| Formula | Space group | System | Theory | Remark | Result |
|---|---|---|---|---|---|
| Sc4PdPt2Ga | R-3m | - | DFT (PBEsol) | - | density of states N(E) averaged over approximately E_F ± 0.2 eV 0.612 states/eV per atom |
| 1T-MoS2 | P-3m1 | under 4 GPa | v2-sregTM | - | density of states N(E) averaged over approximately E_F ± 0.2 eV 0.409 states/eV per atom; mean magnitude of the group velocity on the Fermi surface 4.043 10⁵ m/s |
| IrBa2O6 | Fm-3m | - | SCAN | - | density of states N(E) averaged over approximately E_F ± 0.2 eV 0.626 states/eV per atom |
| Pt6GeSi2 | Fmmm | - | DFT (r2SCAN) | - | density of states N(E) averaged over approximately E_F ± 0.2 eV 0.248 states/eV per atom |
| Pt3Hf5 | P-4m2 | lattice fixed to that of Ti5Pt3 | DFT (r2SCAN) | - | density of states N(E) averaged over approximately E_F ± 0.2 eV 0.504 states/eV per atom |
| Ni3Pd2Fe2 | C2/m | (001) biaxial strain, ε = +1.6% | DFT-LDA | - | density of states N(E) averaged over approximately E_F ± 0.2 eV 1.037 states/eV per atom; degree of spin polarisation around E_F -66.85 %; highest spin magnetic moment among all atomic sites 2.756 Bohr magnetons |
| Cu3Au-type Pt3Ti | - | ε = -3% along [110], all other strain components zero | hybrid DFT (HSE06) | doubtful | density of states N(E) averaged over approximately E_F ± 0.2 eV 0.224 states/eV per atom; mean magnitude of the group velocity on the Fermi surface 3.631 10⁵ m/s |
| AlCo2Nb | P4/mmm | - | DFT (PBEsol) | - | density of states N(E) averaged over approximately E_F ± 0.2 eV 0.735 states/eV per atom; mean magnitude of the group velocity on the Fermi surface 3.799 10⁵ m/s; Voigt–Reuss–Hill shear modulus 100.3 GPa; VRH Young's modulus 259.8 GPa; single-crystal elastic constant C11 335.0 GPa; single-crystal elastic constant C12 135.8 GPa |
| Ru2BaSiP | I4mm | uniaxial [001] strain of -2% | OFR2 | - | density of states N(E) averaged over approximately E_F ± 0.2 eV 0.406 states/eV per atom; strain energy per atom 1.514 meV atom⁻¹; uniaxial stress σ (positive in tension) -1.230 GPa |
| Fe5ZrSc4 | P4/mmm | under 2 GPa | DFT (r2SCAN) | doubtful: the cell's symmetry or starting geometry may have kept it from a lower structure | density of states N(E) averaged over approximately E_F ± 0.2 eV 1.252 states/eV per atom |
| Mn3AsCl2Br | Pm | (010)-plane biaxial strain: -1.5%, cell clamped out of plane | DFT (PBEsol) | - | density of states N(E) averaged over approximately E_F ± 0.2 eV 0.653 states/eV per atom; degree of spin polarisation around E_F -87.84 %; highest spin magnetic moment among all atomic sites 4.296 Bohr magnetons |
| WZr8 | I4/mmm | (001) biaxial strain, ε = +1% | DFT (PBEsol) | - | density of states N(E) averaged over approximately E_F ± 0.2 eV 1.508 states/eV per atom; strain energy per atom 1.300 meV atom⁻¹; average in-plane stress (σ_xx + σ_yy)/2 (tensile > 0) 1.086 GPa |
| MoSrSe3 | Pm-3m | - | DFT-LDA | - | density of states N(E) averaged over approximately E_F ± 0.2 eV 0.742 states/eV per atom |
| In2Se | P-3m1 | - | DFT (PBEsol) | - | density of states N(E) averaged over approximately E_F ± 0.2 eV 0.318 states/eV per atom; Voigt–Reuss–Hill shear modulus 17.03 GPa; VRH Young's modulus 44.25 GPa; single-crystal elastic constant C11 58.73 GPa; single-crystal elastic constant C12 12.82 GPa; single-crystal elastic constant C13 33.56 GPa |
| HfRu2Ge2 | I4/mmm | - | hybrid DFT (HSE06) | - | density of states N(E) averaged over approximately E_F ± 0.2 eV 0.237 states/eV per atom |
| Al5CoPdSr | Imm2 | - | DFT (r2SCAN) | - | density of states N(E) averaged over approximately E_F ± 0.2 eV 0.453 states/eV per atom; Voigt–Reuss–Hill shear modulus 46.29 GPa; VRH Young's modulus 115.8 GPa; Poisson's ratio (Voigt–Reuss–Hill average) 0.251; v_L (polycrystal) 5.609 km/s; polycrystalline transverse sound velocity 3.234 km/s |
| Hf2NbMo3 | R-3m | +2% biaxial strain in the (0001) plane | DFT (PBEsol) | - | density of states N(E) averaged over approximately E_F ± 0.2 eV 0.604 states/eV per atom; strain energy per atom 13.22 meV atom⁻¹; average in-plane stress (σ_xx + σ_yy)/2 (tensile > 0) 5.994 GPa |
| Sn2Rh | I4/mcm | (110) biaxial strain, ε = +1% | DFT (r2SCAN) | - | density of states N(E) averaged over approximately E_F ± 0.2 eV 0.391 states/eV per atom; strain energy per atom 2.206 meV atom⁻¹; average in-plane stress (σ_xx + σ_yy)/2 (tensile > 0) 2.011 GPa |
| Ni4MnY2As3 | P-4m2 | lattice fixed to that of Y2MnNi4P3 | MS1 | - | density of states N(E) averaged over approximately E_F ± 0.2 eV 0.550 states/eV per atom; degree of spin polarisation around E_F -3.71 %; highest spin magnetic moment among all atomic sites 3.310 Bohr magnetons |
| Ga2Fe2Te5 | P-3m1 | - | BEEF-vdW | not the ground state; doubtful: the cell isn't fully relaxed | density of states N(E) averaged over approximately E_F ± 0.2 eV 1.087 states/eV per atom; degree of spin polarisation around E_F -59.88 %; highest spin magnetic moment among all atomic sites 2.677 Bohr magnetons |
| In2CuAu3 | P3m1 | lattice fixed to that of Au3AgIn2 | hybrid DFT (HSE06) | - | density of states N(E) averaged over approximately E_F ± 0.2 eV 0.250 states/eV per atom |
| Co4MoTi5 | P4/mmm | - | DFT (r2SCAN) | - | density of states N(E) averaged over approximately E_F ± 0.2 eV 0.987 states/eV per atom |
| ZrTe2 | P63mc | - | r²SCAN+D3(BJ) | - | density of states N(E) averaged over approximately E_F ± 0.2 eV 0.251 states/eV per atom |
| Ni3Pt3Ge4 | Cm | - | MS1 | - | density of states N(E) averaged over approximately E_F ± 0.2 eV 0.440 states/eV per atom |